crystal; space group; system; theory; remark; result; lab value
Ge3Si11; I-4m2; -; PBEsol; without LO-TO splitting; ω_max(Γ) 496 cm-1; -
α-B; -; +2.4% biaxial strain in the (0001) plane, other dimensions held; PBEsol; -; "frequency of the lowest Γ-point optical mode (negative values denote imaginary frequencies) 479.6 cm-1; orientationally averaged electronic relative permittivity εr,∞ 9.442; zero-frequency electronic refractive index (directional average) 3.073; optical birefringence (extraordinary minus ordinary) -0.444"; "unstrained B (beta-rhombohedral, R-3m): electronic permittivity = 8.4 (polycrystal, short-wavelength side of the 21 um absorption band); unstrained B (β-B, R-3m): refractive index = 3.2 (at 1000 nm)"
MgTaPt6; Cmmm; -; PET-MAD-S 1.6 (machine-learned potential); -; formation energy -0.7 eV/atom; -
SrPd7; Fm-3m; -; SevenNet-l3i5 (machine-learned potential); -; "speed of sound (longitudinal, polycrystalline) 4.143 km/s; aggregate shear-wave velocity VS 1.796 km/s; ΘD (elastic) 235.0 K"; -